{"compound": "monoclinic HfO2", "system": "Mo_{Hf}, total magnetization (μB): 2 for q = 0, 3 for q = -1", "method": "DD-r2SCAN", "remark": "such values missed their lab check", "relaxation energy (charge 0, from the geometry of charge -1) [eV]": 1.35, "Huang Rhys factor (charge 0, from the geometry of charge -1)": 32, "effective phonon energy (charge 0, along the 0/-1 configuration coordinate) [meV]": 38, "relaxation energy (charge -1, from the geometry of charge 0) [eV]": 1.48, "Huang Rhys factor (charge -1, from the geometry of charge 0)": 42, "effective phonon energy (charge -1, along the 0/-1 configuration coordinate) [meV]": 31}
{"compound": "beta-Si3N4", "system": "Zr_{Si}, total magnetization (μB): 1 for q = -1, 0 for q = -2", "method": "DFT (r2SCAN)", "remark": "such values missed their lab check", "relaxation energy (charge -1, from the geometry of charge -2) [eV]": 1.47, "Huang Rhys factor (charge -1, from the geometry of charge -2)": 30, "effective phonon energy (charge -1, along the -1/-2 configuration coordinate) [meV]": 45, "relaxation energy (charge -2, from the geometry of charge -1) [eV]": 1.02, "Huang Rhys factor (charge -2, from the geometry of charge -1)": 19, "effective phonon energy (charge -2, along the -1/-2 configuration coordinate) [meV]": 46}
{"compound": "diamond cubic Si", "system": "Rh_{i}, total magnetization (μB): 2 for q = +1, 1 for q = 0", "method": "DFT (r2SCAN)", "remark": "such values missed their lab check", "relaxation energy (charge +1, from the geometry of charge 0) [eV]": 0.03, "Huang Rhys factor (charge +1, from the geometry of charge 0)": 2.1, "effective phonon energy (charge +1, along the +1/0 configuration coordinate) [meV]": 16, "relaxation energy (charge 0, from the geometry of charge +1) [eV]": 0.02, "Huang Rhys factor (charge 0, from the geometry of charge +1)": 1.7, "effective phonon energy (charge 0, along the +1/0 configuration coordinate) [meV]": 12}